First-principles data

crystal  system  theory  remark  reaction barrier with respect to the adsorbed reactant [eV]  transition-state energy relative to the separated reactants [eV]  reverse activation barrier relative to the adsorbed products [eV]
H-terminated Si₀.₅Ge₀.₅(100)-(2×1) surface with one H per dimer atom  etch step (*Ge)2(*SiH)GeF + HF(g) + H2O(g) → (*Ge)(*SiH)GeF2 + *GeH + H2O(g) (HF breaking the Ge-Ge back bond, with H2O as the proton's relay), 1.22 nm^2 surface supercell  rev-vdW-DF2//r2SCAN+rVV10  r2SCAN+rVV10 missed its lab check on barriers; one random arrangement of the alloy  1.53  0.56  0.95